Simulation summary

Task: estimate the r²SCAN+rVV10 result for a substrate-free HfO₂ film 8 cation layers thick, cut parallel to the (110) plane of the monoclinic P21/c crystal (double-sided H₂O adsorption, 1 per side per 38 Å² cell) (remark: this method missed its lab check).
Answer: surface energy γ (mean of both faces, relative to the crystal and free H2O at 0 K) 1.0 J/m² and reaction energy per H₂O taken up by the bare film (negative if exothermic) -2.130 eV